Calculated properties

Nb5Mn4Rh (P4/mmm) by r2SCAN -> volumetric mass density 8.982 g/cm3, mean nearest-neighbor separation 2.646 angstrom, length of lattice vector a 3.053 angstrom, cell length c 15.62 angstrom, ⟨dNN⟩ (Rh site, 14-fold coordination) 2.916 angstrom
MgHgZnS3 (P3m1) by PBEsol -> C13 45.53 GPa, C33 112.4 GPa, C44 16.01 GPa, Poisson's ratio νH in the Hill approximation 0.359, longitudinal sound speed in the polycrystalline material 4.342 km/s, transverse elastic wave velocity in the polycrystal 2.034 km/s
Gd2SbO2 (I4/mmm) by PBEsol+SOC -> total magnetic moment per atom 2.77 Bohr magnetons per atom
ScGaAl2O6 (P-3m1) by GW (G0W0 from PBE) -> theoretical minimum direct energy gap 5.474 eV